A two-dimensional crystal of ZrSSe was studied in revTPSS, where its ionization energy equals 5.97 eV.
the Li-Ag-Tl compound Li2AgTl [Fm-3m, #225] was studied in r2SCAN, where its density of states within about 0.2 eV of the Fermi level equals 0.295 states/eV per atom and its mean Fermi velocity equals 11.31 10⁵ m/s.
ω-Ta [P6/mmm, #191] was studied in RPBE (remark: doubtful: it includes the strain energy of another functional's geometry), where its energy relative to the bcc structure equals 224.1 meV/atom.
Mn2SbPb [P-6m2, #187] (+1% (0001) biaxial strain) was studied in PBEsol, where its density of states within about 0.2 eV of the Fermi level equals 0.523 states/eV per atom, its mean Fermi velocity equals 5.019 10⁵ m/s, its spin polarisation near the Fermi level equals -8.38 % and its largest spin moment on one atom equals 3.520 μB.
the niobium carbide Nb2C [P-3m1, #164] (sheared by +0.75% between the [11-20] and [0001] axes) was studied in PBE, where its mean distance to the nearest neighbour equals 2.194 Å, its shortest distance from Nb to its first shell of neighbours equals 2.194 Å and its longest distance from Nb to its first shell of neighbours equals 2.194 Å.
Within PBEsol, Mg4SnSeTe4 [R3m, #160] is found to have an energy of formation of -0.76 eV/atom.
Within PBEsol, KMnAs [P4/nmm] is found to have a volume of 23.3 Å³/atom.
In3PAsSb [Imm2, #44] was studied in PET-OMAD-S+D3(BJ) (machine-learned potential), where its shear modulus (Hill average) equals 21.89 GPa, its Young's modulus (Hill average) equals 58.16 GPa, its Poisson's ratio (Hill average) equals 0.329, its Vickers hardness (empirical estimate) equals 3.305 GPa, its longitudinal speed of sound in a polycrystal equals 3.915 km/s and its transverse speed of sound in a polycrystal equals 1.978 km/s.